Computed values

| compound | space group | method | result |
|---|---|---|---|
| C<sub>2</sub>H<sub>8</sub>CdN<sub>4</sub>O<sub>8</sub>Re<sub>2</sub>S<sub>2</sub> | P-1 | r2SCAN+rVV10 | mean Bader basin volume (Cd) 15.7 Å³; mean Bader basin volume (Re) 11.7 Å³; mean Bader basin volume (C) 6.2 Å³; mean Bader basin volume (O) 17.2 Å³; mean Bader basin volume (N) 15.2 Å³; mean Bader basin volume (H) 2.8 Å³ |
| La<sub>2</sub>PtZn<sub>3</sub>Ge<sub>4</sub> | P-4m2 | r²SCAN | mean Bader charge (La) 1.54 e; mean Bader charge (Pt) -1.14 e; mean Bader charge (Zn) 0.06 e; mean Bader charge (Ge) -0.53 e |
| ScTiAu<sub>4</sub> | P4/mmm | r²SCAN | resistivity times mean free path along worst axis 132 ×10⁻¹⁶ Ω m² |
| NaZnGaF<sub>6</sub> | P-31c | r²SCAN | mean Bader charge (Na) 0.92 e; mean Bader charge (Zn) 1.51 e; mean Bader charge (Ga) 2.19 e; mean Bader charge (F) -0.77 e |